DFT results

CdSn3O4 (I4mm) (at 8 GPa) was studied in r2SCAN+rVV10, where its calculated bandgap energy equals 0.4 eV. Within B1WC, Ag3AlGa2S6 (P31c, #159) (+0.8% strain applied along the [11-20] axis) is found to have a calculated bandgap energy of 2.1 eV. C3H4I2O2 (P2_1/c, #14) (at 1.5 GPa) was studied in r2SCAN+D3(BJ)-ATM, where its calculated bandgap energy equals 2.8 eV. BiSbOSe2 (Cmc21) (on the lattice of BiSbOS2) was studied in DFT-HSE06, where its calculated bandgap energy equals 1.0 eV. Within DD-PBE0, LiLaO2 (P4/nmm) is found to have a calculated bandgap energy of 3.2 eV. Ga2Se2S (Cm, #8) (keeping the Sb2Se2S lattice) was studied in sX-LDA (remark: doubtful: a control may not isolate what it is meant to, or may not be quite as described), where its calculated bandgap energy equals 0.8 eV. In the lab, unstrained YSi (Cmcm) shows a band gap of 0 eV (metallic, no gap). Within AM05, CrB-type YSi (Cmcm) (+2.25% shear strain between [001] and [010]) is found to have a calculated bandgap energy of 0.0 eV. C2N2S2Se (Pnma, #62) was studied in GW (G₀W₀@HSE06), where its calculated bandgap energy equals 4.7 eV. Within DFT-HSE06, Mg2RuH6 (Fm-3m) (at 12 GPa) is found to have a calculated bandgap energy of 4.5 eV. Within DFT-HSE06, CdNiO2 (Pmmm, #47) is found to have a calculated bandgap energy of 1.6 eV. Within DFT-HSE06, TiSiSe (P4/nmm) is found to have a calculated bandgap energy of 0.0 eV. Within DFT-r2SCAN, ZrRhGa (P6_3/mmc, #194) is found to have a calculated bandgap energy of 0.0 eV. Within HSE03, C6H6IP (P21/m) (-2.4% uniaxial strain along [010]) is found to have a calculated bandgap energy of 3.3 eV. Within r2SCAN50, LiCdAlTe3 (Cm, #8) is found to have a calculated bandgap energy of 4.5 eV. Within DFT-r2SCAN, CoNi4Ag3 (P4mm, #99) (biaxially strained by -1.5% in the (100) plane) is found to have a calculated bandgap energy of 0.0 eV. Within SG4, Ba2Pb4HfO8 (I4/mmm, #139) (at 9 GPa) is found to have a calculated bandgap energy of 0.9 eV.